First-principles data

| Crystal | Case | Method | Remark | Core-level Ti 2p3/2 binding-energy shift (relative to the substrate's own line) [eV] |
|---|---|---|---|---|
| hydroxylated anatase TiO2(001) at a terminal OH coverage of 4.7 nm⁻² | surface Ti atom (bonded to 5 O, and to Cl of the adsorbate; 1.5 Å below the adsorbate-free surface's top heavy atom) beside the adsorbed product of the step O-H* + TiCl4 → O-TiCl3* + HCl, surface coverage 0.78 nm⁻² | PBEsol ΔSCF on r²SCAN+rVV10 geometries | its lab check passed, but had no case like this; the real surface's full reconstruction is left out; the product may have lower forms; less sure, as electrons probably drifted into a level that the hole pulls down; less sure for a transition metal in a compound | 0.02 |